Calculated properties

| Compound | Symmetry | Case | Theory | Remark | Result |
|---|---|---|---|---|---|
| ZnCd₂HgS₄ | I-42m, No. 121 | - | PET-OMat-S (machine-learned potential) | - | volume 24.7 Å³ per atom |
| ZrCuAl | Imma | +3% uniaxial strain along [010] | EAM (force field) | - | volume 16.6 Å³ per atom |
| SrCa3Ge6 | Pm | - | r²SCAN | - | volume 28.5 Å³ per atom |
| Co₇Al₂ | P-3m1, No. 164 | - | PET-OMat-S (machine-learned potential) | - | elastic constant C44 59.10 GPa; Poisson's ratio (Hill average) 0.345; longitudinal speed of sound in a polycrystal 5.858 km/s; transverse speed of sound in a polycrystal 2.849 km/s; elastic Debye temperature 424.1 K |
| Mg₃MoN₃ | Cmcm, No. 63 | -0.8% (001) biaxial strain | r²SCAN | - | longest distance from Mg to its first shell of neighbours 2.235 Å; strain normal to the (001) plane 0.590 % |
| K₂AuCuSe₂ | C2/m, No. 12 | -1.5% (010) biaxial strain | HSE | - | volume 31.8 Å³ per atom |
| C24H20ClNO2Te2 | P-1 | - | rVV10 | without LO-TO splitting | highest zone-center phonon frequency 3130 cm⁻¹ |
| CaCdPH | P6₃mc, No. 186 | +2% (0001) biaxial strain | DFT-LDA | - | computed smallest direct gap 0.938 eV |